crystal & symmetry & case & method & remark & result \\
\hline
orthorhombic MgSiN$_2$ & Pna2$_1$, orthorhombic & Cd atom occupying a Mg lattice site, 1 in 8 & hybrid DFT (HSE06) & - & unit-cell edge length a 5.281 angstrom; unit-cell edge length b 6.478 angstrom; unit-cell parameter c 5.018 angstrom; mean distance between the dopant and its 4 nearest neighbours 2.214 angstrom; relative change in volume per atom 1.504 % \\
Cs2PtHgBr6 & I4/mmm & neutral Br vacancy (next to 1 Pt), 30-atom cell, from the pure elements & DFT (r2SCAN) & - & defect formation enthalpy ΔH$_f$ 2.36 eV \\
rhombohedral InSbO$_3$ & R3m, rhombohedral & Ge atom occupying a Sb lattice site, 1 in 7 & DD-r2SCANH & - & calculated widest gap in the density of states around E$_F$ 3.494 eV; calculated E$_{LUMO}$ − E$_{HOMO}$ 3.494 eV; total spin magnetic moment of the cell 1 μB; maximum local spin moment 0.160 μB \\
rhombohedral Al$_3$Cu(11$\bar{2}$0) surface & R$\bar{3}$m, rhombohedral & 7.0 Å film & DFT (r2SCAN) & - & workfunction 4.24 eV \\
MnFeIr4Ga8 & C2/m & - & DFT (r2SCAN) & - & volume per atom 15.0 Å^3/atom \\
orthorhombic CuLaO$_3$ & Imma, orthorhombic & - & MS-PBEl & - & density of states within about 0.4 eV of the Fermi energy 0.243 states/eV per atom \\
tetragonal Mo$_2$W$_4$NbTa & P$\bar{4}$m2, tetragonal & Zr atom occupying a W lattice site (site 1 of 3), 12.5% Zr & HISS & - & density of states within about 0.4 eV of the Fermi energy 0.475 states/eV per atom \\
BaTiRhP2 & I-4m2 & (100) surface, 7.9 Å film & hybrid DFT (HSE06) & - & density of states within about 0.2 eV of the Fermi energy 0.239 states/eV per atom \\
tetragonal Rh$_5$FeMg$_4$ & P4/mmm, tetragonal & Pt atom occupying a Rh lattice site (site 2 of 3), 5% Pt & DFT (r2SCAN) & - & spin polarization near E$_F$ -3.32 %; total spin magnetic moment of the cell 18.34 μB; maximum local spin moment 3.416 μB \\
MnRu2As & P4/mmm & neutral As-on-Ru antisite, 32-atom cell & DFT (r2SCAN) & - & density of states within about 0.4 eV of the Fermi energy 0.535 states/eV per atom; spin polarization near E$_F$ 54.71 %; total spin magnetic moment of the cell 30.88 μB; maximum local spin moment 3.680 μB \\
Sc2Co3Al & P63/mmc & (10-10) surface, 4.3 Å film & PBEsol+DMFT & - & maximum PM-phase persistent d-shell moment 0.907 μB; largest instantaneous d-shell magnetic moment 1.544 μB; QP mass enhancement 1.997 \\
orthorhombic Ga$_2$Al$_4$Sr & Pmm2, orthorhombic & - & r2SCAN-L & doubtful: it includes the strain energy of another functional's geometry & mixing energy relative to SrGa$_6$ and SrAl$_6$ in the P4/mmm structure -24.63 meV per atom \\
monoclinic MgB$_2$F$_8$ & C2/m, monoclinic & neutral missing B atom, 33-atom cell & r2SCAN+D3(BJ) & - & average nearest-neighbor outward relaxation at the defect site -0.114 angstrom; largest displacement of a host atom 1.529 angstrom \\
tetragonal Ni$_4$Ti & I4/m, tetragonal & - & MEAM (force field) & - & bulk modulus B 159 GPa \\
tetragonal Ga$_4$Co$_2$Mg$_2$CaSr & P4/mmm, tetragonal & - & DFT (r2SCAN) & - & density of states within about 0.4 eV of the Fermi energy 0.305 states/eV per atom; spin polarization near E$_F$ 36.02 %; maximum local spin moment 0.916 μB \\
orthorhombic SnCu$_5$ & Cmmm, orthorhombic & - & hybrid DFT (HSE06) & - & density of states within about 0.2 eV of the Fermi energy 0.230 states/eV per atom \\
tetragonal V$_2$ScLuO$_8$ & I$\bar{4}$, tetragonal & - & HSE06+BSE & doubtful & ground-state direct-exciton binding energy 0.957 eV; excitation energy of the lowest-lying bright excitonic state 3.574 eV; real part of the complex refractive index at 589 nm with excitonic effects 2.350 \\
Zn$_6$HfSc$_5$ & - & (010) surface slab, about 14 Å thick ({110} on the underlying cubic axes), with Lu for the outermost Sc & DFT (r2SCAN) & - & workfunction 3.56 eV \\
VO & P4/nmm & (001) surface, 4.5 Å film & mBEEF & - & calculated bandgap energy 0.00 eV \\
tetragonal MoTa$_7$ & P4/mmm, tetragonal & Re atom occupying a Mo lattice site, 1 in 4 & DFT (r2SCAN) & - & substitution energy E$_{sub}$ -0.71 eV \\
hexagonal Rh$_2$Cr(10$\bar{1}$0) surface & P$\bar{6}$2m, hexagonal & 12.2 Å film & DFT (r2SCAN) & doubtful & workfunction 4.77 eV \\
hexagonal W$_2$NbZrN$_4$(11$\bar{2}$0) surface & P$\bar{6}$m2, hexagonal & 5.9 Å film & r2SCAN+SOC & - & workfunction 3.88 eV \\
trigonal TiSi$_2$ & P3$_2$12, trigonal & Zn atom occupying a Si lattice site, 1 in 18 & hybrid DFT (HSE06) & - & substitution energy E$_{sub}$ 1.56 eV \\
PtAlO4 & I41md & F substituting for O (next to 2 Al and 1 Pt), 1 in 16 & hybrid DFT (HSE06) & - & density of states within about 0.4 eV of the Fermi energy 0.338 states/eV per atom \\
monoclinic PtLa$_6$Se$_5$ & C2/m, monoclinic & neutral interstitial O atom, 36-atom cell & GAM & - & density of states within about 0.4 eV of the Fermi energy 1.149 states/eV per atom \\
monoclinic Pt$_2$Hf$_2$Se$_3$Te$_5$ & Cm, monoclinic & Sb atom occupying a Te lattice site (site 4 of 5), 10% Sb & DFT (r2SCAN) & - & density of states within about 0.4 eV of the Fermi energy 0.197 states/eV per atom \\
orthorhombic Pt$_3$TaCa$_2$Si$_4$ & C222, orthorhombic & - & DFT (r2SCAN) & - & density of states within about 0.4 eV of the Fermi energy 0.375 states/eV per atom \\
GaSBr & Pmn21 & - & TASK & doubtful & directionally averaged hole effective mass (harmonic mean) 1.287 m₀ \\
tetragonal AlLa$_2$SrO & P4/mmm, tetragonal & neutral missing La atom, 30-atom cell & r2SCAN+D3(BJ)-ATM & - & density of states within about 0.4 eV of the Fermi energy 0.504 states/eV per atom \\
orthorhombic W$_3$Nb$_3$Ta$_4$ & Amm2, orthorhombic & - & hybrid DFT (HSE06) & - & volume per atom 17.2 Å^3/atom \\
Hf2ZrTiSe8 & C2/m & V substituting for Hf, 1 in 8 & rVV10 & doubtful: the moment doesn't fit the electron count, so bands are partly filled on this k-mesh & total spin magnetic moment of the cell 1.75 μB; maximum local spin moment 1.472 μB \\
monoclinic Pd$_8$BaP$_2$(001) surface & C2/m, monoclinic & 15.0 Å film & DFT (r2SCAN) & - & density of states within about 0.2 eV of the Fermi energy 0.352 states/eV per atom \\